{"compound": "SrHg2Ge2", "space_group": "I4/mmm", "system": "on the lattice of SrHg2In2", "method": "DFT (r2SCAN)", "mean nearest-neighbor separation [Å]": 3.024, "mean distance between the germanium site and the 8 closest atoms [Å]": 3.067}